Simulation summary

Formula  Space group  Functional  Remark  Largest atomic moment [μB]  Magnetisation [T]  Size of the spin polarisation at Fermi level [%]  Lead of parallel spins over the best other order [meV per magnetic atom]  experiment
Pd2PrO4  I41/a  PBEsol  4f moments left out; the magnetic order is undecided  0.07  0.04  13  1  -
FeCo  R-3m  r2SCAN  -  2.99  2.38  57  225  FeCo (Pm-3m): ordered moment 2.9 μB (for Fe, ordered alloy, neutron diffraction and magnetometer); FeCo (phase not stated): saturation magnetisation 2.4 T (298 K)